4H-silicon carbide, nearest-neighbor V_Si–C_Si pair, 4H polytype, charge -2, spin 1, on the hexagonal site of Si and the quasi-cubic site of Si, about C1 symmetry, nucleus: C with 3 Si at 1.82 to 1.83 Å, 3.42 Å from the atom with the most spin
functional: HSE06
principal ¹³C hyperfine coupling constant of smallest magnitude: 29.6 MHz
middle principal component of the carbon-13 HFC tensor (ordered by magnitude): 30.1 MHz
A(¹³C) principal value (largest in magnitude): 104 MHz
core contribution to A_iso(¹³C): -28.5 MHz

diamond (carbon), Cl_C center, charge +1, spin 1, about C2v symmetry, nucleus: C with 4 C at 1.48 to 1.56 Å, 1.48 Å from the atom with the most spin, mean of 2 alike
functional: HSE06
principal ¹³C hyperfine coupling constant of smallest magnitude: -5.93 MHz
middle principal component of the carbon-13 HFC tensor (ordered by magnitude): -6.86 MHz
A(¹³C) principal value (largest in magnitude): -7.80 MHz
core contribution to A_iso(¹³C): 1.80 MHz